Calculated properties

compound; system; method; remark; log10 of the rate constant for desorption in s⁻¹ at 200 °C; log10 of the rate constant for desorption in s⁻¹ at 300 °C; log10 of the rate constant for desorption in s⁻¹ at 400 °C
CH3CHNCH3 adsorbed on Al/Cu-terminated η2-CuAl (001) (b < c < a axis convention); -; detailed balance with unit sticking on optB88-vdW//rev-vdW-DF2; the same calculation in rev-vdW-DF2 missed its lab check on binding energies; -1.8; 1.7; 4.1
CH3F adsorbed on Al-terminated NiAl(100); -; detailed balance with unit sticking on optB88-vdW//rev-vdW-DF2; the same calculation in rev-vdW-DF2 missed its lab check on binding energies; 10.7; 11.4; 11.8
chd adsorbed on Al/Ru-terminated RuAl(110); chd: 1,3-cyclohexadiene; detailed balance with unit sticking on optB88-vdW//rev-vdW-DF2; the same calculation in rev-vdW-DF2 missed its lab check on binding energies; -3.1; 0.5; 3.0